With r²SCAN, we obtain for a nitrogen interstitial next to hafnium-site tin in monoclinic HfO2 (space group P2_1/c) (charge 0, at a 3-fold site of O, C1 symmetry, atom: the defect's N, with 1 O, 1 Sn and 2 Hf as neighbours) a largest eigenvalue of the on-site force-constant matrix (all other atoms held fixed) of 38.4 eV/Å², an on-site force constant along the intermediate principal axis (all other atoms fixed) of 20.7 eV/Å² and a smallest eigenvalue of the on-site force-constant matrix with all other atoms held fixed of 6.86 eV/Å².
Calculations on Mo(NH3)(CO)2 adsorbed on the Mo/N-terminated (001) surface of β-Mo2N with rev-vdW-DF2 (remark: the surface itself rearranges) yield a d_min(Mo–N), adsorbate Mo to surface N of 1.93 Å, a shortest bond from adsorbate Mo to surface Mo of 2.50 Å, a d_min(C–Mo), adsorbate C to surface Mo of 2.08 Å, a d_min(O–Mo), adsorbate O to surface Mo of 2.20 Å, an intra-adsorbate Mo–C bond length of 2.04 Å and an intra-adsorbate C–O bond length of 1.34 Å.
Calculations on the reaction N-H* + MoCl5 → N-MoCl4* + HCl at a full inhibitor layer of (dimethylamino)trimethylsilane (bound by SiMe3(NMe2) + H* → SiC3H9* + C2H7N; 2.5 per nm²), less one molecule per cell, on amorphous Si2N2O surface terminated with 1.7 NH2, 3.4 OH and 3.4 NH groups per nm² (cell footprint 1.18 nm², gas pressure set to 10 Pa) with transition-state theory on rev-vdW-DF2//r2SCAN+rVV10 (remark: not checked against measurements; its edge-sharing tetrahedra may be unusually reactive; one patch of a glass that a learned potential made; the slab has a lower form; with estimated vibrations) yield a log10 of the net turnover frequency in s⁻¹ at 250 °C, neglecting competing reactions of -5.5, a log10 of the net turnover frequency in s⁻¹ at 400 °C, neglecting competing reactions of -4.7 and a log10 of the net turnover frequency in s⁻¹ at 550 °C, neglecting competing reactions of -4.1.
With ωB97M-V/SMD//B3LYP-D4 with no outer waters, we obtain for Fe(C3H5NO2S)(H2O)3⁺ (aq) (octahedral, sextet, ligand bound by 1 amine N, 1 carboxyl O and 1 thiol S; ligand, in any protonation state: L-cysteinate) (remark: a ligand is largely a radical, so the oxidation state is only formal) a HOMO energy of -8.915 eV, a LUMO level (possibly a diffuse orbital) of -1.688 eV, a continuum solvation energy of -398.6 kJ mol⁻¹ and a dipole moment relative to the centre of mass of 19.34 D.
Calculations on Ge-H oxidation of GeH2(GeH3)-H (Ge cluster model) by H2O2(aq) (3 additional explicit water molecules, 1 M etchant, single-step oxidation) with PBE0-D3(BJ)/SMD//B3LYP-D4 (remark: this method missed its lab check) yield a ΔG of the reactant complex vs. separated reactants (25 °C) of 27.8 kJ mol⁻¹, a Gibbs energy of activation Δ‡G from separate reactants (T = 25 °C, making Ge–O and H–O, breaking Ge–H and O–O, transferring 4 H) of 131.0 kJ mol⁻¹ and a ΔG(separated reactants → product complex) at 25 °C of -336.3 kJ mol⁻¹.
Calculations on B on Si's site next to interstitial O in 4H-SiC (space group P63mc) (in its lowest form at each charge) with DD-r2SCAN (remark: not checked against measurements) yield an algebraically smallest eigenvalue of P_ij, the elastic dipole tensor, in the 0 charge state (positive if the crystal expands) of -3.5 eV, a P_2 (q = 0), elastic dipole tensor eigenvalue with P_1 ≤ P_2 ≤ P_3 (positive for expansion) of 8.8 eV and a P_1 in the 0 charge state (elastic dipole principal values ordered P_1 ≥ P_2 ≥ P_3, positive for dilatation of the crystal) of 19.8 eV.
Calculations on the reaction cyclo[C(CHCH2)CHCHCHCH]* + O* → cyclo[C(CHCH)CHCHCHCH]* + OH* on Rh(211) with optB88-vdW//rev-vdW-DF2 (remark: not checked against measurements) yield a Δ_rE for separately adsorbed species of 0.22 eV.
With r2SCAN-D4//ωB97X-D3(BJ), we obtain for gaseous AgI (name: silver monoiodide) (remark: not checked against measurements) an EA_ad of 1.68 eV.
Calculations on the gas-phase reaction PH2(OiPr) → PH2(OH) + propene with r2SCAN-D4//PBE0-D3(BJ) (remark: not checked against measurements) yield a 298 K reaction enthalpy of 76.6 kJ mol⁻¹.
With RPBE on rescaled r2SCAN geometries, we obtain for the Zr-O pair (Zr on Cu's site and interstitial O) in Cu (space group Fm-3m) (108-site supercell) (remark: not checked against measurements; only an order of magnitude, with no vibrational entropy) a base-10 logarithm of the mass-action constant for pair formation at 100 °C (dilute solution, concentrations per host atom) of 16.5 and a base-10 logarithm of the mass-action constant for pair formation at 400 °C (dilute solution, concentrations per host atom) of 9.5.
Calculations on N on O's site next to a vacancy of O in rutile GeO2 (space group P42/mnm) (charge +2, spin 1/2, about C2v symmetry, nucleus: N with 3 Ge at 1.86 to 2.11 Å, part of the defect and with the most spin) with HSE yield a nitrogen-14 hyperfine interaction tensor eigenvalue closest to zero of -5.82 MHz, an intermediate-magnitude principal value of the ¹⁴N hyperfine tensor of -6.69 MHz, a ¹⁴N hyperfine A-tensor eigenvalue with the largest absolute value of 123 MHz and a core polarisation term of the ¹⁴N isotropic HFCC of -44.7 MHz.
With rev-vdW-DF2//r2SCAN+rVV10, we obtain for the reaction [C7H17NO2Si]H* + MoO2Cl2 → [C7H17NO2Si]MoO2Cl* + HCl at a full inhibitor layer of (3-aminopropyl)triethoxysilane (bound by APTES + H* → SiC7H18NO2* + C2H6O; 1.4 per nm²) on a-SiO2 slab with 4.1 surface OH per nm² (1.45 nm² of surface per supercell) (remark: not checked against measurements; one patch of a glass that a learned potential made; the slab has a lower form) an apparent barrier (transition state vs. separated reactants) of 0.49 eV, an energy barrier with respect to the adsorbed state of 1.34 eV, a ΔE, separated reactants → adsorbed products of 0.02 eV and a reaction energy between isolated reactants and isolated products of 0.38 eV.
Calculations on HCl* + * → Cl* + H* on Si-terminated CoSi2(111), with * a surface site with r2SCAN+rVV10//rev-vdW-DF2 (remark: not checked against measurements) yield a Δ_rE for separately adsorbed species of -1.38 eV.
Calculations on the HF-aided reaction of Si(NHSiH3)2F-NHSiH3 (SiN cluster model) with liquid water to break the Si-N bond (3 additional explicit water molecules, 1 M etchant, associative mechanism) with ωB97M-V/C-PCM//B3LYP-D4 (remark: this method missed its lab check; ωB97M-V's Si-N barriers are far below those from measured etch rates) yield a Δ‡G at 25 °C (greatest increase from the reactants or any preceding local minimum, counting those off the path) of 68.9 kJ mol⁻¹ and a per-bond log10 TST rate (rate in s⁻¹) for 1 M etchant at T = 25 °C of 0.7.
Calculations on gas-phase dissociative attachment (e + SnH3(SiH3) → SiH3⁻ + SnH3) with PBE0-D3(BJ)//ωB97X-D3(BJ) (remark: not checked against measurements) yield a thermochemical onset at 0 K of 1.47 eV.
Calculations on a Zn atom (neighbours O at 1.95, 2.03, 2.04, 2.09 and 2.30 Å; nearest metal Zn at 2.76 Å; 5.06 Å from the defect) at an O vacancy holding one H (charge 0; as H on metal; the missing O was bonded to 1 In, 1 Ga and 1 Zn; nearest metals Ga at 2.0 Å, In at 2.0 Å, Zn at 2.1 Å, Zn at 2.8 Å and Ga at 3.0 Å) in amorphous InGaZnO4 (cooled at 3 K/ps) with HSE06 on r2SCAN geometries (remark: not checked against measurements; a learned potential made the glass; it may ionize in a larger cell; the isotropic part lacks core polarization; this form is never the stable one in HSE06) yield a ⁶⁷Zn isotropic hyperfine parameter A_iso of 27.6 MHz, a ⁶⁷Zn hyperfine principal value (smallest in magnitude) of 26.6 MHz, a zinc-67 principal hyperfine parameter A of intermediate magnitude of 27.0 MHz and a ⁶⁷Zn hyperfine coupling A_zz (largest-magnitude principal value) of 29.1 MHz.
With r2SCAN+rVV10, we obtain for one NH3 molecule in amorphous sp²-bonded BN (at one cell's bottleneck, in a ring of 9 B and 9 N atoms, centred 2.48 Å from the nearest atom of the undisturbed glass, closest contact H to N 1.96 Å) (remark: the glass is a bond-switching model; for the intact gas, which may also react with the glass; the barrier is only a lower bound for its path; one of the path's saddles is unconfirmed, so the barrier may be too low; a lower path may be missing) a site-to-site jump distance across the barrier of 4.8 Å, a maximum net displacement of a glass atom in the jump over the barrier of 0.4 Å, an energy barrier for that single jump from its higher-energy side at coarser settings of 0.61 eV and an activation energy for that single hop out of the deeper well (coarser computational settings) of 1.24 eV.
Calculations on a C atom (in CH3Al; bonded to 3 H and Al) of reacted AlHMe2 (split into CH4Al (on Ni and Si) and CH3 (on Si)) on bare (010) surface of NiSi (space group Pnma, b < a and b < c) (adsorbate coverage of 0.89 per nm²) with r2SCAN on r2SCAN+rVV10 geometries (remark: the thin slab distorts; the surface is metastable, as it has a lower form; other products may be lower) yield a C Bader charge (ground state) of -0.75 e, a Bader atomic charge q(C) in the core-hole final state, hole charge counted of -1.34 e and a Bader electron gain ΔN of the adsorbate in response to core ionization (overestimates the transferred charge) of 0.47.
Calculations on the gas-phase dissociative electron attachment e⁻ + RuCpCl(CO) → RuCp(CO)⁻ + Cl with PBE0-D3(BJ)//ωB97X-D3(BJ) (remark: not checked against measurements) yield a thermochemical onset at 0 K of 2.83 eV.
With rev-vdW-DF2, we obtain for the elementary step CH3CNCH3* + * → CH3NCCH2* + H* on RuAl(100) with Al termination (remark: not checked against measurements) a Δ_rE for separately adsorbed species of 0.20 eV.
Calculations on the reaction 3 MoI4(g) + 1/2 Si2Cl6(g) + 3/2 H2(g) → Mo3Si(s) + 6 I2(g) + 3 HCl(g) with RPBE//rev-vdW-DF2 (remark: this method missed its lab check, putting depositions too far uphill) yield an electronic energy change of the reaction, ΔE of 4.59 eV, a reaction free energy at 200 °C with each gas at 1 bar of 2.40 eV, a reaction free energy at 300 °C with each gas at 1 bar of 1.97 eV and a reaction free energy at 400 °C with each gas at 1 bar of 1.55 eV.
With HSE06 on r2SCAN+rVV10 geometries, we obtain for Ca-doped polar orthorhombic ZrO2 (Pca2₁) with Ca on 3.12% of cation sites and charge-compensating vacancies on 1.56% of O sites (in-plane lattice fixed to the polar phase's (001) plane at +2% biaxial strain, most stable orientation of this phase, one Zr31CaO63 special quasirandom structure) (remark: not checked against measurements) a calculated bandgap energy (counting any defect levels) of 5.05 eV.
With rev-vdW-DF2, we obtain for TiCp adsorbed on Si-terminated C49-TiSi2(021) (axes a < c < b) (remark: this method missed its lab check) a formation energy, ΔE_form, using solid Ti, CH4 gas and H2 gas as references of 2.84 eV.
Calculations on a shorted metal-ferroelectric-metal structure of Pca2_1 ZrO2(001) with Hf-terminated HfN(111) as top and bottom electrodes (film thickness 8 cation planes, misfit strain taken up by rock-salt HfN, sharp interfaces, no domain walls, P measured from cubic fluorite) with PBEsol on r2SCAN+rVV10 geometries (remark: the same calculation in r2SCAN+rVV10 missed its lab check; a band edge is near the Fermi level in r2SCAN+rVV10, so carriers may spill into the film; includes any change in the interface's bonding) yield an electron barrier with polarization pointing away from the electrode minus that with it pointing toward the electrode of 0.59 eV.